DFT results

Formula & Method & Remark & Chemisorbed-state energy referenced to the gas phase [eV] \\
\hline
one H$_2$O molecule on suspended monolayer 1H-MoS$_2$ with a single-ring hole, three Mo and three S columns in top view removed & RPBE-D3(0) on r²SCAN+rVV10 geometries & r2SCAN+rVV10 missed its lab check on the few such cases measured; the empty sheet may be in a higher spin state; one such state, which may not be the lowest & -1.52 \\